Calculated properties

formula & symmetry & case & experiment & method & remark & result \\
\hline
Nb-W compound NbW & #38 & - & - & LDA & doubtful & density of states within about 0.2 eV of the Fermi level 0.636 states/eV per atom \\
VHfS$_{3}$Se & #156 & - & - & rVV10 & - & density of states within about 0.2 eV of the Fermi level 0.305 states/eV per atom; spin polarisation near the Fermi level 87.99 %; shear modulus (Hill average) 23.83 GPa; Young's modulus (Hill average) 59.60 GPa; elastic constant C11 121.4 GPa; elastic constant C12 35.08 GPa \\
Ag-Sc-Pd compound Ag$_{2}$ScPd$_{2}$ & #12 & - & - & r2SCAN-L & - & density of states within about 0.2 eV of the Fermi level 0.478 states/eV per atom \\
CoPdCu2N & P4/mmm & - & - & OFR2 & - & density of states within about 0.2 eV of the Fermi level 0.542 states/eV per atom; spin polarisation near the Fermi level -60.69 %; largest spin moment on one atom 1.338 μB \\
AuInPd2 & P4mm & - & - & GGA-PBEsol & - & density of states within about 0.2 eV of the Fermi level 0.358 states/eV per atom \\
CuAl2-type Ta2Ni & I4/mcm & -2% biaxial strain in the (100) plane & - & HSE & - & density of states within about 0.2 eV of the Fermi level 0.653 states/eV per atom; energy relative to the unstrained cell 14.32 meV/atom; mean in-plane stress, positive in tension -7.835 GPa \\
CuPSe & Pmn21 & - & - & GGA-PBEsol & - & density of states within about 0.2 eV of the Fermi level 0.453 states/eV per atom \\
Zr3AlC & Pm-3m & - & - & r²SCAN & - & density of states within about 0.2 eV of the Fermi level 0.431 states/eV per atom \\
AuIn2 & Fm-3m & - & - & GGA-PBEsol & - & density of states within about 0.2 eV of the Fermi level 0.343 states/eV per atom; mean Fermi velocity 11.60 10⁵ m/s \\
MgZn2WAs4 & I-42m & - & - & rev-vdW-DF2 & - & density of states within about 0.2 eV of the Fermi level 0.130 states/eV per atom \\
Ag$_{2}$CdPbS$_{2}$Se$_{2}$ & #42 & - & - & r²SCAN & - & density of states within about 0.2 eV of the Fermi level 0.090 states/eV per atom \\
L12 Mn$_{3}$Pt & - & uniaxial strain ε = +1.2% along [110] & unstrained Mn3Pt (Cu3Au type, Pm-3m): ordered moment = 3 μB (for Mn, 77 K, atomically ordered) & LDA & - & density of states within about 0.2 eV of the Fermi level 1.785 states/eV per atom; mean Fermi velocity 2.058 10⁵ m/s; spin polarisation near the Fermi level -0.47 %; largest spin moment on one atom 3.190 μB \\